Simulation summary

| formula | symmetry | case | functional | remark | result |
|---|---|---|---|---|---|
| K2Ba2BiSb | P-4m2 | - | PBE0 | - | theoretical bandgap energy 2.1 eV |
| BaPtZnGe2 | I-4m2 | - | HSE03+SOC | - | theoretical bandgap energy 0.0 eV |
| Sn3O4 | P2_1/c | +2% uniaxial strain along [001], other dimensions held | r2SCAN+rVV10 | - | lowest zone-centre optic mode frequency (negative when imaginary) 76.24 cm⁻¹ |
| Cd3HgSTe3 | R3m | - | r2SCAN | doubtful | c-axis lattice thermal conductivity at 300 K 1.055 W/(m K) |